An O atom (of a hydroxyl; neighbours Ga at 1.92 Å (which has 5 O), In at 2.18 Å (5 O); H at 0.971 Å; 0.97 Å from the defect) at interstitial H (charge -1; as a hydroxyl; nearest metals Ga at 2.4 Å, In at 2.7 Å, Ga at 2.7 Å, In at 2.9 Å and Ga at 3.2 Å) in amorphous InGaZnO4 generated with a cooling rate of 3 K/ps was studied in HSE06 ΔSCF on r²SCAN geometries (remark: a learned potential made the glass; it may ionize in a larger cell; metals trap two of the electrons, and in HSE06 such forms are almost never as stable as charge +1; without the cell's charged background, about 0.2 eV higher per unit of positive charge), where its XPS chemical shift ΔE_b of the O 1s level relative to its mean in the defect-free film equals 1.22 eV.